DFT results

Compound	Method	Remark	0 K thermochemical threshold energy [eV]
the gas-phase dissociative electron attachment e⁻ + Ru(OMe) → Ru + OCH3⁻	PBE0-D3(BJ)//ωB97X-D3(BJ)	not checked against measurements; an atom's spin-orbit lowering may be too small	1.26
B(PH3)⁺ formation from gas-phase BCl(PH3) (e⁻ + BCl(PH3) → B(PH3)⁺ + Cl + 2e⁻)	PBE0-D3(BJ)//ωB97X-D3(BJ)	not checked against measurements; a ground state's spin is unsure; the neutral has a lower form	11.66
gas-phase dissociative ionization e⁻ + Nb(vinyl)Cl4 → NbCl4⁺ + C2H3 + 2 e⁻	ωB97M-V//ωB97X-D3(BJ)	not checked against measurements	9.82
dissociative attachment process e + InHBr2 → Br + InHBr⁻ in the gas phase	ωB97M-V//ωB97X-D3(BJ)	not checked against measurements	1.11
electron attachment to an isolated Ti(OH)3 molecule with dissociation into neutral Ti(OH)2 and the OH⁻ anion	CCSD(T)//ωB97X-D3(BJ)	not checked against measurements	3.45
the gas-phase dissociative electron attachment e⁻ + GaMe3(NHMe2) → GaMe2(NHMe2)⁻ (as loosely held pieces) + CH3	B2GP-PLYP-D3(BJ)//ωB97X-D3(BJ)	not checked against measurements	2.84
the gas-phase ion-pair formation e⁻ + WO2(OMe)2 → WO(OMe)2⁺ + O⁻ + e⁻	PBE0-D3(BJ)//ωB97X-D3(BJ)	not checked against measurements	12.68
dissociative electron capture by gaseous CoHF2 to give CoF2 + H⁻	CCSD(T)//ωB97X-D3(BJ)	not checked against measurements; spin-contaminated	0.59